crystal  theory  remark  per-path rate constant for interlayer hopping down the step at 25 °C [s⁻¹]  per-path rate constant for interlayer hopping down the step at 100 °C [s⁻¹]  per-path rate constant for interlayer hopping down the step at 250 °C [s⁻¹]  per-path rate constant for interlayer hopping down the step at 400 °C [s⁻¹]
a single Al adatom at a B step (with a triangular microfacet), with Zn in every second site of its edge, of Al(111)  transition-state theory on r²SCAN+rVV10  this method missed its lab check on barriers; the adatom is metastable, as it's lower once it enters or rearranges the surface; the added element's arrangement is assumed; only a scale, as the barrier is under 3 kT  4.1e+11  6e+11  9.2e+11  1.2e+12
Cu adatom at a close-packed Pd(100) step  transition-state theory on PBEsol  the same calculation in r2SCAN+rVV10 missed its lab check on barriers  0.00030  0.52  2600  290000
isolated Pd adatom at the A-type step (square microfacet) of Au(111)  transition-state theory on RPBE with r²SCAN+rVV10's prefactor  the same calculation in r2SCAN+rVV10 missed its lab check on barriers  63000  2.1e+06  1.1e+08  1e+09
isolated In adatom at the A-type step (square microfacet) of Pt(111)  transition-state theory on r²SCAN+rVV10 with PBEsol's prefactor  this method missed its lab check on barriers; the slab's magnetism may be an artefact  1e+09  4.4e+09  2.4e+10  6e+10
a single In adatom at a close-packed step of Mo(110)  transition-state theory on RPBE with r²SCAN+rVV10's prefactor  the same calculation in r2SCAN+rVV10 missed its lab check on barriers  49000  1.7e+06  1e+08  9.6e+08
a single Cr adatom at an A step (with a square microfacet) of Ru(0001)  transition-state theory on RPBE with PBEsol's prefactor  the same calculation in r2SCAN+rVV10 missed its lab check on barriers; functionals disagree on its spin  710000  1.9e+07  8.4e+08  6.8e+09